First-principles data

crystal, system, functional, remark, energy of formation for charge state -1 [eV]
a-In-W-O (In:W = 14:1) containing an H_i defect, "mean over sites, Fermi level at the conduction band minimum, against ½H2", HSE06 (relaxed in HSE06), "a learned potential made the glass; not checked against measurements; single trapped electrons weren't searched, and may be lower in hybrids; some of its traps are shallow in r2SCAN, and may ionise in a larger cell", 0.64